Calculated properties

Formula	Symmetry	Method	CIE L*	CIE a*	b* value	CIELAB chroma C*
intermetallic YbSn	P4/mmm, no. 123	r²SCAN	77	0.00	0.00	1